Calculated properties

| Crystal | Symmetry | Case | Functional | Remark | Computed band gap E_g of the slab (surface states included) [eV] |
|---|---|---|---|---|---|
| (0001)-oriented SiC surface | P6₃mc | 6H polytype, 30.2 Å slab, relaxed in the 1×1 cell, cut between atomic planes 1.89 Å apart, with Si outermost on one side and C on the other | r2SCAN | may depend on the slab's thickness; on a k-mesh that may miss the band edges | 0.00 |